Simulation summary

Calculations on C10H4Fe2O7S in P-1, no. 2 with r2SCAN+rVV10 yield a nearest neighbours (H–C) of 1.09 Å, a nearest neighbours (C–O) of 1.14 Å, a nearest neighbours (C–C) of 1.41 Å, a nearest neighbours (Fe–C) of 1.75 Å and a nearest neighbours (C–S) of 1.83 Å. Calculations on K2RaBr6 in P-1 with r2SCAN+rVV10 yield a nearest neighbours (Br–Br) of 2.46 Å, a nearest neighbours (K–Br) of 3.21 Å and a nearest neighbours (Ra–Br) of 3.27 Å. With r2SCAN+U, we obtain for the magnesium manganese oxide MgMn4O8 in R-3m, no. 166 a nearest neighbours (Mn–O) of 1.91 Å and a nearest neighbours (Mg–O) of 2.09 Å. Calculations on the Rh-Ir compound RhIr3 in Pm-3m, no. 221 with r2SCAN yield a nearest neighbours (Rh–Ir) of 2.71 Å. Calculations on Mg3K2SiAs4 in C222, no. 21 with r2SCAN+rVV10 yield a nearest neighbours (Si–As) of 2.43 Å, a nearest neighbours (Mg–As) of 2.60 Å and a nearest neighbours (K–As) of 3.48 Å. With r2SCAN+rVV10, we obtain for C5H3NI2 in Fmm2 a nearest neighbours (C–H) of 1.08 Å, a nearest neighbours (C–N) of 1.32 Å and a nearest neighbours (C–I) of 2.12 Å. Calculations on Mn14FeGa in Cmmm with r2SCAN yield a nearest neighbours (Mn–Fe) of 2.58 Å, a nearest neighbours (Mn–Mn) of 2.60 Å and a nearest neighbours (Mn–Ga) of 2.61 Å. With r2SCAN, we obtain for the Ni-Ir-Pt compound Ni4IrPt3 in C2/m, no. 12 a nearest neighbours (Ni–Pt) of 2.59 Å and a nearest neighbours (Ni–Ir) of 2.60 Å.